Calculated properties

| Crystal | Method | Remark | Result |
|---|---|---|---|
| thulium(10-10) (P63/mmc)/titanium trialuminide (001) (I4/mmm) | r²SCAN+rVV10 | - | work of separation (WoS) 2.77 J/m2; smallest cross-interface atomic separation 2.84 angstrom; contact potential difference -0.65 eV |
| strontium(111)–Al-terminated aluminum diboride (0001) (aluminium diboride type) interface | r²SCAN+rVV10 | this method failed its lab check | interfacial cleavage energy 1.74 J/m2; Young's contact angle 0 deg |
| CaCd2P2(0001) (P-3m1)/copper zinc silicon sulfide (010) (Pmn21) | r²SCAN+rVV10 | - | work of separation (WoS) 0.68 J/m2; smallest cross-interface atomic separation 2.16 angstrom; dipole-induced potential shift at the interface -0.56 eV |
| AlInAs2(100) (P-4m2) [zincblende (110)]/LiAlSi(110) (F-43m) | r²SCAN+rVV10 | - | work of separation (WoS) 1.91 J/m2; smallest cross-interface atomic separation 2.51 angstrom; dipole-induced potential shift at the interface 0.53 eV |
| cadmium selenide (110) (F-43m)/aluminum antimonide (110) (F-43m) | r²SCAN+rVV10 | - | interfacial separation energy per unit area 1.28 J/m2; min. cross-interface atomic distance 2.44 angstrom; dipole-induced energy shift at the interface -0.01 eV |
| nickel diantimonide (110) (Pnnm)/ScNi2(110) (Fd-3m) | r²SCAN+rVV10 | - | work of separation (WoS) 3.06 J/m2; smallest cross-interface atomic separation 2.23 angstrom; contact potential difference 0.48 eV |
| Fm-3m ScS(100) on Fd-3m LaRu2(100) | r²SCAN+rVV10 | - | work of separation (WoS) 2.13 J/m2; smallest cross-interface atomic separation 2.45 angstrom; contact potential difference -1.01 eV |
| molybdenum trioxide (100) (Pnma)/zinc thioaluminate (111) (Fd-3m) | r²SCAN+rVV10 | - | work of separation (WoS) 0.60 J/m2; smallest cross-interface atomic separation 1.82 angstrom; dipole-induced potential shift at the interface 0.56 eV |